DFT results

Q: What does DFT-PBEsol give for PbSnSe2 (R-3m) (in the unit cell of PbSnS2)?
A: The ⟨dNN⟩ is 2.893 Å and the mean bond length between the Se site and its 6 nearest neighbours is 2.912 Å.

Q: What does DFT-PBEsol give for YLuO3 (P-3m1) (in the unit cell of LaLuO3)?
A: The ⟨dNN⟩ is 2.307 Å and the mean bond length between the Y site and its 7 nearest neighbours is 2.420 Å.

Task: estimate the DFT-PBEsol result for a 2D slab of GaTe.
Answer: ⟨dNN⟩ 2.551 Å, geometric thickness (center to center of the outermost atoms) 4.989 Å, lattice constant a 4.052 Å and mean bond length between the Te site and its 3 nearest neighbours 2.665 Å

Task: estimate the DFT-PBE result for Sc2AlIn3N6 (P1) (+1.5% biaxial strain in the (010) plane, other dimensions held).
Answer: ⟨dNN⟩ 2.055 Å, smallest first-neighbour distance of indium 2.160 Å and largest In–ligand distance in the first coordination shell 2.247 Å